* monoclinic HfO2 [P21/c], Mg on Hf's site next to Ti on Hf's site, charge 0, atom: O with 1 O at 1.49 Å, 1 Mg at 2.05 Å and 1 Hf at 2.19 Å, 2.0 Å from the defect: PBEsol ΔSCF on r²SCAN geometries (remark: such values missed their lab check; less sure, as charge may have moved towards the hole) O 1s core-level shift relative to the same site in the perfect crystal 1.94 eV, O 1s core-level shift with respect to the site-averaged pristine bulk value 1.70 eV
* m-ZrO2, interstitial C, M_tot = 0 μ_B at q = 0, M_tot = 1 μ_B at q = -1, metastable state at q = 0: r²SCAN (remark: one charge is never the lowest (negative U); the host also self-traps holes; such barriers missed their lab check, and real ones can be far lower) hole capture barrier E_b (classical, CCD, initial charge state q = -1) 0.63 eV, activation barrier for capture of a hole at charge -1, Marcus model 0.45 eV
* alpha-Al2O3 [R-3c], Hf on Al's site next to Y on Al's site, charge 0, spin 1/2, about C3 symmetry, nucleus: Hf with 6 O at 2.04 to 2.14 Å, part of the defect and with the most spin: DD-PBE0 on HSE06 geometries (remark: hardly checked against measurements for such a metal; the orbital term is left out, and may be large; the isotropic part lacks core polarization) isotropic hyperfine coupling constant of ¹⁷⁷Hf 25.0 MHz, ¹⁷⁷Hf dipolar HFC A_dip (A∥ = A_iso + 2A_dip) 7.77 MHz
* CH3CH(CH3)OH* → CH3CH(CH3)O* + H* on Cp-precovered Ru(0001) (1.9 Cp/nm²), lateral cell area: 1.59 nm²: optB88-vdW//rev-vdW-DF2 (remark: the same calculation in rev-vdW-DF2 missed its lab check on clean surfaces' barriers; the clean surface's cell may differ in width) difference in gas-referenced transition-state energy between the covered and clean surfaces (covered − clean) 0.01 eV
* the reaction Al(CH3)2Cl* → Al(CH3)Cl* + CH3* on Al/Ni-terminated NiAl(110) precovered with 3.7 (Cp) per nm², 1.64 nm² cell: rev-vdW-DF2 Al-C bond length in the transition state (breaking bond) 2.64 Å, TS imaginary mode frequency with a frozen slab (absolute value) 94 cm-1, net Bader charge of the adsorbate at the transition state -0.19 e, ΔE_ZPE‡ for the forward reaction 0.01 eV
* solid Er(C11H24N3)(C5H5)2 (C11H24N3 has SMILES CC(C)[N-]C(=NC(C)(C)C)NC(C)C), molecular crystal, space group Pbca, 8 formula units per primitive cell: rev-vdW-DF2 mean bond length ⟨d(Er–N)⟩ 2.275 Å, mean bond length ⟨d(Er–C)⟩ 2.646 Å, shortest intermolecular d(C···H) 2.68 Å, shortest intermolecular H···H distance 2.14 Å, shortest intermolecular C···C distance 3.49 Å
* amorphous gallium zinc oxide with an atomic Ga:Zn ratio of 5:1, Ga atom (bonded to 4 O; to 5 O without the defect; 2.57 Å from the defect) at interstitial H (charge -1; as H on metal; nearest metals Ga at 1.6 Å, Ga at 2.6 Å, Ga at 2.7 Å, Ga at 2.8 Å and Zn at 2.9 Å): r²SCAN (remark: such values missed their lab check; a learned potential made the glass; usually not the lowest form at this charge) ⁷¹Ga quadrupolar coupling constant C_Q 16.3 MHz, EFG asymmetry parameter η 0.88
* bare Al(111), C atom (in C4F4; bonded to F and 2 C; C-F 1.34 Å, C-C 1.35 to 1.48 Å) of reacted hexafluorobutadiene (split into 2 × F (on Al) and C4F4 (on Al)), coverage 0.91 per nm²: r²SCAN ΔSCF on r²SCAN+rVV10 geometries (remark: its lab check passed, but had no case like this; other products may be lower) BE(C 1s) relative to the Fermi edge with single-line experimental calibration 285.30 eV
* Si(111) with each topmost Si atom capped by a single OH group, band of the bend of OH bonded to Si (mixed with the motion of the slab's own bonds; Si-O stretch of OH bonded to Si; 8 modes per cell) at the reacting site before the step O-H* + HfCl4 → O-HfCl3* + HCl, A_cell = 1.2 nm²: r²SCAN+rVV10 (remark: an idealized termination) harmonic band position averaged over modes with intensities as weights 938 cm-1, harmonic frequency with H replaced by D 693 cm-1
* low quartz (SiO2), substitutional Ga on the Si site next to interstitial Cu, charge +1, spin 1/2, about C1 symmetry, nucleus: O with 2 Si at 1.63 to 1.64 Å, 2.67 Å from the atom with the most spin: PBEsol on HSE06 geometries isotropic ¹⁷O hyperfine constant A_iso -12.1 MHz, anisotropic ¹⁷O hyperfine coupling constant b (A∥ = a + 2b) -3.69 MHz, ¹⁷O quadrupolar coupling constant C_Q -4.68 MHz, atomic spin population (Voronoi partitioning) 0.021 electrons
* monoclinic (P21/c) ZrO2 with Er on 6.25% of the cation sites and compensating vacancies on 1.56% of the O sites, clamped to the polar phase's (001) plane at -2% biaxial strain, in its own lowest orientation, one quasi-random Zr30Er2O63 cell: GGA-PBEsol (remark: not checked against measurements) film energy relative to the polar orthorhombic phase (Pca2_1) film -28.1 meV per formula unit
* (100) germanium with a 2×1 dimer reconstruction and every dimer atom singly H-terminated, etch step (*Ge)2(*GeH)Ge(CH3) + HCl(g) → (*Ge)2GeCl(CH3) + *GeH2 (HCl breaking the Ge-Ge dimer bond), 1.28 nm² slab model: transition-state theory on HSE06-D3(BJ)//r²SCAN+rVV10 (remark: r2SCAN+rVV10 missed its lab check on barriers) log10 of the reaction rate per free site in s⁻¹ from the gas phase at 1 Torr and 25 °C -16.2, log10 of the reaction rate per free site in s⁻¹ from the gas phase at 1 Torr and 250 °C -7.8, log10 of the reaction rate per free site in s⁻¹ from the gas phase at 1 Torr and 600 °C -3.3, decadic logarithm of the barrier-crossing rate constant in s⁻¹ from the adsorbed state at 25 °C -10.2, decadic logarithm of the barrier-crossing rate constant in s⁻¹ from the adsorbed state at 250 °C -0.7
* gaseous NbF5(C2H4), name: (ethylene)pentafluoroniobium: G0W0@ωB97X-D3(BJ)//ωB97X-D3(BJ) (remark: not checked against measurements) BE of occupied level 13 (levels counted from the highest, degeneracies grouped) 20.8 eV, BE of occupied level 14 (levels counted from the highest, degeneracies grouped) 25.9 eV, BE of occupied level 15 (levels counted from the highest, degeneracies grouped) 35.6 eV, BE of occupied level 16 (levels counted from the highest, degeneracies grouped) 36.7 eV
* gallium nitride (GaN), substitutional Nb on the Ga site, ground-state configuration in each charge state: HSEsol (remark: not checked against measurements) algebraically smallest eigenvalue of P_ij, the elastic dipole tensor, in the +1 charge state with E_F at the valence-band edge (positive if the crystal expands) 2.4 eV, intermediate principal value of the elastic dipole tensor (positive = expansive) for charge state +1, Fermi level at the VBM 8.8 eV, maximum eigenvalue of the elastic dipole tensor P_ij for q = +1 and E_F = E_VBM (positive = expansive) 11.4 eV
* bulk SnF4 [I4/mmm], etch reaction SnF4(s) + 3 HNMe2(g) → SnF(NMe2)3(g) + 3 HF(g): ωB97M-V//r²SCAN+rVV10 (remark: only r2SCAN+rVV10 has a lab check's verdict) overall reaction energy per atom removed 3.35 eV
* Se-doped β-Ga2O3 (C2/m, 5.56% of O sites substituted, 3.2×10²¹ cm⁻³), neutral dopants repeated periodically, site with 3 Ga neighbors of which 1 tetrahedral, r2SCAN lattice constants of the undoped host, SOC neglected: r²SCAN (remark: not checked against measurements; the valence band edge is ill-defined) shift caused by doping in the lowest of the levels split from the top of the valence band -0.219 eV, spectral weight (SW) of the lowest of the levels split from the top of the valence band 57 %, energy of the second-lowest VBM-derived level in the doped crystal relative to the undoped VBM 0.997 eV, second-lowest-sublevel spectral weight of the split valence band edge E_v 26 %